Simulation summary

[MACE-MPA-0 (machine-learned potential)] SnC5Si2 (Amm2): bulk modulus = 81 GPa
[DFT-PBEsol] AgCuAl4 (P3m1): bulk modulus = 99 GPa
[rVV10] GeIBr2 (C2/m): bulk modulus = 11 GPa
[MACE-MPA-0+D3(BJ) (machine-learned potential)] AuAlS2 (R-3m): bulk modulus = 84 GPa
[PET-OMat-S (machine-learned potential)] Zr3Ir6Fe2Co (C2/m): bulk modulus = 215 GPa
[DFT-PBEsol] MgSi2 (R-3m): bulk modulus = 67 GPa
[DFT (r2SCAN)] Sr4PtPd (C2/m): bulk modulus = 19 GPa
[HISS] LuTiNO2 (I2_12_12_1): bulk modulus = 224 GPa
[DFT (r2SCAN)] MgBe2Te3 (Cc): bulk modulus = 51 GPa
[SevenNet-0 (machine-learned potential)] Sr2BiSbO6 (R-3): bulk modulus = 117 GPa
[PET-OMat-S (machine-learned potential)] Ag2SiS3 (C2/c): bulk modulus = 50 GPa
[DFT-PBEsol] TaMo5Ir2 (P-4m2): bulk modulus = 296 GPa